Computed values

According to GGA-PBE, a neutral aluminum vacancy (4-fold site) in Al2NP [R3m] (28 atoms per supercell, pure elements as reference) (remark: doubtful: it includes the strain energy of another functional's geometry) has a defect formation energy of 1.2 eV.
At the GGA-PBEsol level, a neutral scandium-on-platinum antisite in Pt4ScCa [F-43m] (24 atoms per supercell, pure elements as reference) shows a defect formation energy of -0.3 eV.
At the MACE-MPA-0+D3(BJ) (machine-learned potential) level, a neutral Nb-on-Ta antisite in Li2TaNbO6 [R3] (40-atom cell, from the pure elements) shows a defect formation energy of 1.3 eV.
According to MACE-MPA-0 (machine-learned potential), a neutral Sb vacancy (next to 2 Al and 2 B) in InBAl2Sb4 [Pmm2] (32-atom cell, from the pure elements) has a defect formation energy of 2.0 eV.
According to r²SCAN+D3(BJ)-ATM, a neutral sulfur vacancy (site 2 of 2) in ordered ZnSe0.5S0.5 [P3m1] (32 atoms per supercell, pure elements as reference) (remark: doubtful: it includes the strain energy of another functional's geometry) has a defect formation energy of 4.3 eV.
At the SevenNet-0 (machine-learned potential) level, a neutral indium-on-gallium antisite in ordered InAl0.5Ga0.5O3 [R3] (40 atoms per supercell, pure elements as reference) shows a defect formation energy of 0.7 eV.
At the GGA-PBEsol level, a neutral ruthenium vacancy (site 2 of 2) in NbRu2TiO8 [Cmm2] (24 atoms per supercell, pure elements as reference) shows a defect formation energy of 3.2 eV.
At the PET-OMat-S (machine-learned potential) level, a neutral mercury-on-zinc antisite (site 1 of 2) in ordered Hg0.25Zn0.75S [P-4m2] ((001) biaxial strain ε = +1.2% (indexed on the ordered crystal's axes), 32 atoms per cell, elemental reference states) shows a defect formation energy of 1.6 eV.
At the r2SCAN meta-GGA level, a neutral lithium interstitial in AlGa2ScO6 [Cm] (30 atoms per supercell, pure elements as reference) (remark: doubtful: it includes the strain energy of another functional's geometry) shows a defect formation energy of 0.8 eV.
At the r2SCAN meta-GGA level, a neutral lanthanum self-interstitial in ScLaSi2O7 [C2] (33 atoms per supercell, pure elements as reference) shows a defect formation energy of 3.8 eV.
According to DFT-LDA, a neutral gallium vacancy (site 1 of 3) in ordered Ga0.5Al0.5P [P3m1] (36 atoms per supercell, pure elements as reference) (remark: doubtful) has a defect formation energy of 4.4 eV.
At the GGA-PBEsol level, a neutral vanadium vacancy in NbVO4 [P-421m] (24 atoms per supercell, pure elements as reference) shows a defect formation energy of 3.5 eV.